Calculated properties

We ran rev-vdW-DF2 with HSE06 band edges on an antimony substitutional on germanium (Sb_Ge) in alpha-quartz germanium(IV) oxide (space group P3121) (with the pure elements as reservoirs) (remark: not checked against measurements) and found that its defect formation energy with EF halfway between the VBM and CBM is 1.52 eV and its lowest-formation-energy charge state at midgap is 1 e.
We ran HSE06 on a hydrogen interstitial defect (H_i) in tungstenite (tungsten(IV) sulfide) (space group P63/mmc) (2H polytype, at the measured lattice, charge +1, D3h symmetry) and found that its interatomic distance d_H–W from the defect H, averaged over 3 adjacent W atoms is 1.851 Å.
We ran HSE06 on a carbon substitutional on nitrogen (C_N) in beta-trisilicon tetranitride (space group P63/m) (charge 0, spin 1/2, on the N site with 3 Si at a mean 1.73 Å, about C3h symmetry, nucleus: N with 3 Si at 1.74 Å, 2.84 Å from the atom with the most spin, mean of 2 alike) and found that its isotropic ¹⁴N hfcc is 7.27 MHz, its axial part b of the ¹⁴N hyperfine interaction (A∥ = a_iso + 2b) is 3.51 MHz, its ¹⁴N NQCC is -1.96 MHz, its quadrupole asymmetry parameter is 0.00, its atomic spin population (Voronoi partitioning) is 0.063 electrons and its s-orbital spin population in the atom's PAW sphere is 0.003 electrons.
We ran PBEsol + Landauer transport on the Σ13 (320)[001] symmetric tilt grain boundary in fcc Cu (remark: the same calculation in r2SCAN missed its lab check) and found that its resistance-area product is 0.116 fΩ m², its mean probability of electron backscattering at the interface is 11.9 % and its Landauer conductance divided by cross-sectional area is 1.027 ×10¹⁵ S/m².
When Sn on C's site next to a vacancy of C in C (space group Fd-3m) (charge -2, atom: C with 3 C at 1.51 Å and 1 Sn at 2.09 Å, 2.1 Å from the defect) is calculated with HSE06 ΔSCF on r²SCAN geometries (remark: such values missed their lab check), the C 1s core-level shift relative to the perfect crystal is -3.85 eV.
We ran transition-state theory on r²SCAN+rVV10 on one He atom in sp²-bonded amorphous phase of BN (remark: not checked against measurements; the glass is a bond-switching model; uncertain by an order of magnitude or more; a real film may be far more permeable) and found that its log10 permeability in mol/(m s Pa) at 25 °C (dilute-gas limit, median of 5 cells) is -31.6, its log10 permeability in mol/(m s Pa) at 200 °C (dilute-gas limit, median of 5 cells) is -24.9 and its log10 permeability in mol/(m s Pa) at 400 °C (dilute-gas limit, median of 5 cells) is -21.4.
We ran HSE06 on Pd on Si's site in diamond cubic Si (space group Fd-3m) (charge +1, spin 1/2, about C3v symmetry, nucleus: Si with 4 Si at 2.34 to 2.37 Å, 6.1 Å from the atom with the most spin, mean of 3 alike) (remark: the isotropic part lacks core polarization) and found that its ²⁹Si Fermi contact term is -17.4 MHz and its A_dip(²⁹Si) (A∥ = A_iso + 2A_dip) is -4.34 MHz.
We ran optB86b-vdW on a 5-monolayer-thick WSe2 film stacked AbA/BcB/AbA/BcB/AbA (sites lettered from the bottom, anions in capitals) (remark: not checked against measurements) and found that its lattice constant set equal to that of the freestanding monolayer is 3.297 Å, its binding energy per pair of adjacent layers is 24.83 meV/Å², its ΔV (top vacuum − bottom vacuum) is 0.0 mV and its vertical 2D polarization (up is positive) is 0.000 pC/m.
We ran RPBE + a Boltzmann size-effect model on A15 Mo3Sn (space group Pm-3n) (averaged over orientations, single crystal with fully diffuse surfaces) (remark: not checked against measurements; its bulk resistivity comes from a calculation that missed its lab check) and found that its 295 K resistivity of a 5 nm-thick film is 29.3 μΩ-cm, its 295 K resistivity of a 10 nm-thick film is 24.4 μΩ-cm, its 295 K resistivity of a 20 nm-thick film is 21.9 μΩ-cm and its 295 K resistivity of a 50 nm-thick film is 20.6 μΩ-cm.
When a germanium substitutional on hafnium (Ge_Hf) in HfZrO4 (hafnium zirconate) (space group Pc) (polar orthorhombic phase, Hf and Zr in alternate (001) planes, charge +1, spin 1/2, about C1 symmetry, nucleus: Zr with 7 O at 2.01 to 2.39 Å, 2.39 Å from the atom with the most spin) is calculated with PBEsol on HSE06 geometries (remark: the isotropic part lacks core polarization), the ⁹¹Zr anisotropic hyperfine coupling constant b (A∥ = a + 2b) is -0.56 MHz.
When the band of the Ga-O stretch of OH bonded to Ga (the higher in wavenumber of 2 such; one mode per cell) on amorphous InGaZnO4 with 6.9 OH per nm² (1.2 nm² cell) is calculated with rev-vdW-DF2 (remark: not checked against measurements; one small patch, and a learned potential made the glass), the surface-normal component of the infrared intensity per cell is 20 km/mol.
We ran r²SCAN on a Zn atom (bonded to 5 O; 2.40 Å from the defect) at interstitial H (charge +1; as a hydroxyl; nearest metals Zn at 2.2 Å, Zn at 2.4 Å, Zn at 2.4 Å, Ga at 2.6 Å and Zn at 2.8 Å) in amorphous In-Ga-Zn oxide (In:Ga:Zn = 1:3:6) (remark: not checked against measurements; a learned potential made the glass; includes a lasting rearrangement of the glass; without the cell's charged background, about 0.2 eV higher per unit of positive charge; with the core hole its sign may differ) and found that its initial-state chemical shift of the Zn 1s binding energy from its mean in the defect-free film is -0.09 eV and its change in the atom's initial-state Zn 1s binding energy on introducing the defect is 0.27 eV.